Computed values

MACE-MPA-0 (machine-learned potential) predicts that V2AlB2 (Cmmm) has an average volume per atom of 10.2 Å³/atom.
PBE gives monoclinic Ge2Si (C2/m) (remark: doubtful: it includes the strain energy of another functional's geometry) a formation energy per atom of 0.03 eV per atom.
PBEsol gives orthorhombic ordered Cs0.5Rb2.5AuGe4 (Pmm2) (remark: doubtful) a harmonic mean of the directional hole effective masses of 0.480 m₀.
GFN1-xTB (tight binding) gives Sb on the Si site (next to 4 Si) in hexagonal ordered Si0.5Ge0.5 (P-6m2) (1 in every 16 substituted) a computed energy of the lowest unoccupied state relative to the highest occupied state of 0.000 eV.
optB88-vdW gives a sheet of Mg2H2O3 (P-3m1) (2 layers) a CBM depth below vacuum of 0.71 eV.
AM05 predicts that monoclinic Hf2Sn6PS15 (C2/m) (middle dopant pair) has a total spin moment per cell of 2 μ_B and a largest atomic spin magnetic moment of 0.245 μ_B.
PBEsol predicts that the (11-20) trigonal SrZn2Sb2 surface (P-3m1) (film 9.0 angstroms in thickness) has a CBM depth below vacuum of 3.06 eV.
PBE gives cubic ordered InSb0.25P0.75 (P-43m) a G_Hill of 25.98 GPa, a Hill-averaged Young's modulus of 66.69 GPa, an elastic stiffness c11 of 74.94 GPa, an elastic stiffness c12 of 39.54 GPa, an elastic stiffness c44 of 33.61 GPa and an isotropic Poisson ratio (VRH) of 0.283.
r²SCAN gives monoclinic Fe2CoNiB4 (Pm) a near-Fermi-level density of states (DOS, window half-width ≈ 0.4 eV) of 0.407 states/eV per atom, a spin polarisation of the electronic states near the Fermi level of -31.38 % and a largest atomic spin magnetic moment of 1.172 μ_B.
PBE gives PbO-type FeTe a near-Fermi-level density of states (DOS, window half-width ≈ 0.2 eV) of 0.686 states/eV per atom, an average Fermi velocity of 3.119 10⁵ m/s, a spin polarisation of the electronic states near the Fermi level of 12.96 % and a largest atomic spin magnetic moment of 1.964 μ_B. In the lab, it shows an ordered moment of 2 μB (for Fe, approximate, slightly off-stoichiometric).
r²SCAN gives orthorhombic TiSe (Pnma) a near-Fermi-level density of states (DOS, window half-width ≈ 0.4 eV) of 0.549 states/eV per atom.
PBE+D3(BJ) gives trigonal ordered W0.5Mo0.5Se1.5Te0.5 (P3m1) a lattice parameter along the a axis of 3.332 angstrom and a c-axis lattice parameter of 26.00 angstrom.
PBEsol predicts that the (11-20) trigonal GdLaO3 surface (P3m1) (film 7.6 angstroms in thickness) has an ionization potential of 4.07 eV.
PBE+D3(BJ) gives HgSbS3 (P-1) a me* of 0.22 m₀.
PET-MAD-S 1.6+D3(BJ) (machine-learned potential) gives rhombohedral InAlS3 (R32) a bulk modulus K of 95 GPa.
PBEsol gives a neutral Ti-on-Mo antisite in Ti2MoNi (Fm-3m) (32-atom cell, from the pure elements) a ΔEf of 0.88 eV.